Simulation summary

When KAsH2 (space group Pmmn) is calculated with r2SCAN, the hole effective mass along the b axis is 0.33 m0, the c-axis hole mass mh,c is 1.3 m0 and the effective hole mass parallel to a is 2.8 m0.

When Li2NiW2O8 (space group P-1) is calculated with r2SCAN+U, the stiffness coefficient c11 is 237 GPa, the stiffness coefficient c12 is 78.0 GPa, the stiffness coefficient c13 is 74.4 GPa, the stiffness coefficient c22 is 221 GPa, the stiffness coefficient c23 is 90.5 GPa and the stiffness coefficient c33 is 209 GPa.